Calculated properties

formula & space group & system & theory & remark & electron effective mass [mₑ] \\
\hline
Br6 Cd1 Pb2 & P-31m & - & TASK & doubtful & 0.64 \\
Ca6 N6 O1 W2 & R-3 & at 9 gigapascals & AM05 & - & 1.21 \\
In2 O6 Pb1 Sn1 & R-3 & at 3 gigapascals & DFT-LDA & - & 0.28 \\
RbAu2PSe4 & I222 & +2.25% biaxial strain in the (001) plane, other dimensions held & HSE06 hybrid DFT & - & 0.37 \\
Ca2 Hg1 O3 & Immm & - & r2SCAN meta-GGA & - & 0.34 \\
AuInS2 & P42/m & +1% biaxial strain in the (001) plane & HSE06 hybrid DFT & - & 1.13 \\
Ca2 Mg1 O6 S1 & Fm-3m & - & mBJ & - & 0.55 \\
C6H6F8O6 & C2/c & at 2 GPa & DFT-LDA & doubtful & 3.24 \\
C4H7N3S2 & P21/c & - & r2SCAN+rVV10 & doubtful: the cells may differ in a second way, such as a distortion that only some of them made, so their differences needn't come from the stated change & 0.76 \\
B1 Li1 Se2 & I-42d & - & HSE06 hybrid DFT & - & 0.39 \\
ordered Mg0.5Cd0.25Zn0.25O & P3m1 & biaxial ε_∥ = +1.2%, (0001) plane & DFT (PBEsol) & - & 0.24 \\
Ca1 O3 Zn2 & P3m1 & - & r2SCAN meta-GGA & - & 0.26 \\